Computed values

non-crystalline In-Zn oxide of metal composition In:Zn = 1:1, O atom (bonded to 2 In and 2 Zn at 2.03 to 2.21 Å), defect-free, melt-quenched sample 7
functional: r²SCAN
remark: such values missed their lab check; a learned potential made the glass
¹⁷O quadrupole coupling constant (C_Q): -3.66 MHz
EFG tensor asymmetry: 0.32

HfZrO4 (Pc), Mg on Hf's site next to Ta on Hf's site, polar orthorhombic phase, Hf and Zr in alternate (001) planes, charge -2, spin 1/2, about C1 symmetry, nucleus: O with 2 Zr at 2.11 to 2.18 Å, 1 Mg at 2.14 Å and 1 Ta at 2.19 Å, 2.19 Å from the atom with the most spin
functional: r2SCAN on HSE06 geometries
¹⁷O NQCC: 0.99 MHz
spin density integrated over the atom's Voronoi cell: 0.038 electrons